Formula & Symmetry & Method & Result \\
\hline
rhombohedral PtSi$_{64}$ & R-3m & r2SCAN shifted to the HSE06 gap & calculated absorption edge offset above E$_{g}$ 0.62 eV; photon energy at which the direct absorption coefficient reaches 10 μm⁻¹ 2.74 eV; optical absorption coefficient for vertical transitions at a wavelength of 589 nm 2.4 per μm; ideal solar cell efficiency for a 0.5 μm thick absorber with direct absorption only 16.2 % \\
monoclinic Rb$_{2}$TcI$_{2}$Br$_{4}$ & C2/m & r2SCAN+rVV10 & splitting between the top valence band and the next same-spin band 0.00 eV \\
cubic BaCaMgIn & F-43m & r²SCAN & average Bader volume of Ba 31.2 Å3; average Bader volume of Ca 18.3 Å3; average Bader volume of Mg 36.1 Å3; average Bader volume of In 52.1 Å3 \\
cubic Sr$_{2}$Ca$_{6}$RhAg & Fm-3m & r²SCAN & bare conduction-electron plasma energy E$_{p}$ 3.21 eV; lowest plasmon energy 4.48 eV; spectral width of the transmission window above the plasmon 0.00 eV; localised surface plasmon Q factor (−ε$_{1}$/ε$_{2}$) for 633 nm light 0.80; solar absorptance at zero transmittance 37 %; visible transmittance T$_{vis}$ at a film thickness of 10 nm 51 % \\
CaPt4Ag & F-43m & r²SCAN & formation energy from the elements -0.60 eV per atom \\
cubic KRaEuWO$_{6}$ & F-43m & r²SCAN & site-projected magnetic moment of Eu 5.93 μ_B \\
orthorhombic V$_{2}$RuIr & Amm2 & r²SCAN & logarithmic volume derivative of the magnetic moment 6.52; incompressibility K 270 GPa \\
monoclinic HfAgAu$_{6}$ & C2/m & r²SCAN & unscreened plasma frequency 4.79 eV; rms electron group velocity at E$_{F}$ 6.54 ×10⁵ m/s; ρλ 15.1 ×10⁻¹⁶ Ω m²; minimum plasma frequency 4.42 eV; maximum plasma frequency 5.13 eV; ρ × λ (best axis) 13.9 ×10⁻¹⁶ Ω m² \\